DFT results

formula	space group	system	functional	ΔEf(q = +1) with the Fermi energy at the VBM [eV]	ΔEf(q = -1) with the Fermi energy at the VBM [eV]
Al4BaO7	Pmn21	point defect F_{O}, 4b lattice site, (x, y, z) = (0.13, 0.73, 0.83), growth limit where this defect forms most easily	r2SCAN with HSE06 band edges	-3.63	7.00